Calculated properties

4H-SiC (P63mc), O on C's site next to a vacancy of C, on the hexagonal site of C and the quasi-cubic site of C, net spin 0 μB at charge 0 and 1 μB at charge -1, in a metastable form at charge 0 by DFT (r2SCAN) (remark: this method missed its lab check) -> acceptor level (0/-) above E_v 2.50 eV, acceptor level (0/-) below E_c 0.11 eV
an extra Ni atom in amorphous Zn2SiO4, mean over cells' lowest sites by DFT (r2SCAN) (remark: not checked against measurements; a learned potential made the glass) -> double donor level (2+/+) above E_v 2.09 eV
alpha-quartz SiO2 (P3221), Zr on Si's site next to a vacancy of O, net spin 0 μB at charge 0 and 1 μB at charge -1 by hybrid DFT (HSE06) -> acceptor level (0/-) above E_v 6.76 eV, acceptor level (0/-) below E_c 1.06 eV
monoclinic gallium aluminum nitride GaAl7N8 (#8), Ca_Al, ordered-alloy cell, site 2a, N coordination number 4, mean interatomic distance to these N atoms 1.90 Å by r2SCAN with HSE06 band edges + a polaron self-interaction correction (remark: the host's gap may be too narrow; this method missed its lab check) -> acceptor level (0/-) above E_v 1.37 eV, acceptor level (0/-) below E_c 3.86 eV